water-solvated [Hf(SO4)(OH)2(H2O)3] complex, distorted octahedral, singlet, ligand bound by 1 sulfuryl O; ligand, in any protonation state: sulfate by ωB97M-V/SMD//B3LYP-D4 with no outer waters => Wiberg bond order from Hf to the ligand's sulfuryl O 0.55, WBI(Hf–OH) 0.93, lowest Hf–O(H2O) WBI 0.34, Hf–H₂O Wiberg bond order (highest value) 0.43